With GFN1-xTB (tight binding), we obtain for B<sub>2</sub>PN [P-4m2] (remark: doubtful) an average electron effective mass of 0.62 mₑ. Calculations on ordered AlAs<sub>0.25</sub>P<sub>0.75</sub> [P-43m] with PBEsol yield an average electron effective mass of 0.29 mₑ. With PBE+D3(BJ), we obtain for NaSbTe<sub>2</sub> [R-3m] ([0001] axis strained by +3.6%, remaining dimensions unchanged) an average electron effective mass of 0.13 mₑ. With r2SCAN+D3(BJ), we obtain for GeBr4 [P21/c] (at 2 GPa) (remark: doubtful) an average electron effective mass of 2.41 mₑ. With revPBE+D3(BJ), we obtain for ZnPb<sub>3</sub>O<sub>4</sub> [P4mm] (under uniaxial strain of +0.5% in the [100] direction) an average electron effective mass of 0.38 mₑ. With PBE, we obtain for Mg<sub>3</sub>CdHgSSe<sub>4</sub> [Pm] (ε<sub>biax</sub> = +2.4% in the (001) plane, all other strains zero) an average electron effective mass of 0.10 mₑ. Calculations on Cu<sub>2</sub>InAlO<sub>4</sub> [P-31m] with PBE yield an average electron effective mass of 0.53 mₑ. With PBE, we obtain for Au<sub>2</sub>HfS<sub>3</sub> [Cc] (remark: doubtful) an average electron effective mass of 1.41 mₑ. With PW91, we obtain for CaGa<sub>2</sub>Se<sub>4</sub> [I-4] an average electron effective mass of 0.25 mₑ. Calculations on Sc<sub>2</sub>AlN<sub>3</sub> [R3] with r2SCAN yield an average electron effective mass of 0.74 mₑ. With PBE, we obtain for AlGaO<sub>3</sub> [Cm] an average electron effective mass of 0.41 mₑ. With LDA, we obtain for Sc<sub>5</sub>AlN<sub>6</sub> [R32] an average electron effective mass of 0.43 mₑ. With r2SCAN, we obtain for Pb<sub>2</sub>SnZr<sub>3</sub>O<sub>9</sub> [P-3m1] (in the Pb<sub>2</sub>SnTi<sub>3</sub>O<sub>9</sub> lattice) an average electron effective mass of 0.25 mₑ. Calculations on tetragonal BaO<sub>2</sub> (under uniaxial strain of -1% in the [100] direction) with WC yield an average electron effective mass of 0.54 mₑ. With PBEsol, we obtain for SnCO<sub>4</sub> [P321] an average electron effective mass of 0.28 mₑ. Calculations on ordered Sn<sub>0.5</sub>Ge<sub>0.5</sub>O<sub>2</sub> [P321] (at 0.5 GPa) with PBEsol yield an average electron effective mass of 0.41 mₑ.